Computed values

Within DFT (r2SCAN), WSb6O12 (space group R-3) is found to have a volumetric mass density of 5.84 g cm⁻³, a decomposition energy (negative if stable) of 33 meV atom⁻¹ and a cohesive energy E_c of 4.59 eV/atom.
Within DFT (r2SCAN), La3Mg (space group P4/mmm) is found to have a volumetric mass density of 5.20 g cm⁻³, a decomposition energy (negative if stable) of 4 meV atom⁻¹, a cohesive energy E_c of 3.45 eV/atom and a DOS(E_F) of 0.87 per eV per atom.
SeS (space group P3_121) was studied in DFT (r2SCAN), where its volumetric mass density equals 3.25 g cm⁻³ and its cohesive energy E_c equals 2.69 eV/atom. Measurements on SeS (phase not stated) find a density of 3.29 g/cm³.
Within DFT (r2SCAN), La2Sn2O5S2 (space group I4/mmm) is found to have a volumetric mass density of 5.64 g cm⁻³, a decomposition energy (negative if stable) of 101 meV atom⁻¹ and a cohesive energy E_c of 5.47 eV/atom.
Within DFT (r2SCAN), SrIr2CdBi2 (space group P-4m2) is found to have a volumetric mass density of 11.13 g cm⁻³, a decomposition energy (negative if stable) of 339 meV atom⁻¹, a cohesive energy E_c of 3.67 eV/atom and a DOS(E_F) of 0.80 per eV per atom.
Within r2SCAN+rVV10, Cs2MgGeTe4 (space group C2/c) is found to have a volumetric mass density of 4.43 g cm⁻³, a decomposition energy (negative if stable) of 18 meV atom⁻¹ and a cohesive energy E_c of 3.05 eV/atom.
FeCo4Ni (space group P4/mmm) was studied in DFT (r2SCAN), where its volumetric mass density equals 8.79 g cm⁻³, its decomposition energy (negative if stable) equals 46 meV atom⁻¹, its cohesive energy E_c equals 4.72 eV/atom and its DOS(E_F) equals 0.50 per eV per atom.
Within DFT (r2SCAN), MgAl2SiP4 (space group Pmc2_1) is found to have a volumetric mass density of 2.31 g cm⁻³ and a cohesive energy E_c of 4.02 eV/atom.
Within DFT (r2SCAN), Zn2Ga2O5 (space group Cm) is found to have a volumetric mass density of 4.87 g cm⁻³, a decomposition energy (negative if stable) of 111 meV atom⁻¹ and a cohesive energy E_c of 4.35 eV/atom.
NaAsSeS (space group Cc) was studied in r2SCAN+rVV10, where its volumetric mass density equals 3.58 g cm⁻³, its decomposition energy (negative if stable) equals -14 meV atom⁻¹ and its cohesive energy E_c equals 3.19 eV/atom.
Within DFT (r2SCAN), Ga4As2O11 (space group P21/c) is found to have a volumetric mass density of 4.72 g cm⁻³ and a cohesive energy E_c of 4.50 eV/atom.
PbAl2O4 (space group Ama2) was studied in DFT (r2SCAN), where its volumetric mass density equals 5.47 g cm⁻³ and its cohesive energy E_c equals 5.75 eV/atom. As measured, PbAl2O4 (P21) has a density of 5640 kg/m³, or 5.64 g/cm³.
Within DFT (r2SCAN), Sc2Mg12N3 (space group R-3m) is found to have a volumetric mass density of 2.23 g cm⁻³, a decomposition energy (negative if stable) of 23 meV atom⁻¹, a cohesive energy E_c of 3.15 eV/atom and a DOS(E_F) of 0.24 per eV per atom.
Zr(TeO3)2 (space group P2_1/c) was studied in r2SCAN+rVV10, where its volumetric mass density equals 4.88 g cm⁻³, its decomposition energy (negative if stable) equals 43 meV atom⁻¹ and its cohesive energy E_c equals 5.10 eV/atom.
Within DFT (r2SCAN), Be3SiAs2Se2 (space group Pmc2_1) is found to have a volumetric mass density of 4.16 g cm⁻³, a decomposition energy (negative if stable) of 19 meV atom⁻¹ and a cohesive energy E_c of 3.96 eV/atom.
Within DFT (r2SCAN), LaC6O (space group P-3m1) is found to have a volumetric mass density of 4.26 g cm⁻³, a decomposition energy (negative if stable) of 15 meV atom⁻¹, a cohesive energy E_c of 7.35 eV/atom and a DOS(E_F) of 0.28 per eV per atom.
Ni2FeS3 (space group C222_1) was studied in DFT (r2SCAN), where its volumetric mass density equals 5.13 g cm⁻³ and its cohesive energy E_c equals 4.26 eV/atom.
Zr2B2N (space group R-3m) was studied in DFT (r2SCAN), where its volumetric mass density equals 6.57 g cm⁻³, its decomposition energy (negative if stable) equals 50 meV atom⁻¹ and its DOS(E_F) equals 0.22 per eV per atom.
Within r2SCAN+U, Cs4BiFeO6 (space group Amm2) is found to have a volumetric mass density of 5.81 g cm⁻³ and a decomposition energy (negative if stable) of 34 meV atom⁻¹.
Ca2In2O5 (space group Pnma) was studied in DFT (r2SCAN), where its volumetric mass density equals 5.07 g cm⁻³, its decomposition energy (negative if stable) equals 70 meV atom⁻¹ and its cohesive energy E_c equals 4.98 eV/atom.
Within DFT (r2SCAN), Cs2CuVTe3S (space group Pca21) is found to have a volumetric mass density of 4.32 g cm⁻³, a decomposition energy (negative if stable) of 55 meV atom⁻¹ and a cohesive energy E_c of 3.32 eV/atom.
Li2Mg12ScAlO16 (space group R-3m) was studied in DFT (r2SCAN), where its volumetric mass density equals 3.55 g cm⁻³, its decomposition energy (negative if stable) equals 16 meV atom⁻¹ and its cohesive energy E_c equals 5.39 eV/atom.
Ca3HgO4 (space group R-3) was studied in DFT (r2SCAN), where its volumetric mass density equals 5.75 g cm⁻³, its decomposition energy (negative if stable) equals 78 meV atom⁻¹ and its cohesive energy E_c equals 4.75 eV/atom.
Ni3PdPt2O9 (space group P-3) was studied in r2SCAN+U, where its volumetric mass density equals 8.61 g cm⁻³ and its decomposition energy (negative if stable) equals 7 meV atom⁻¹.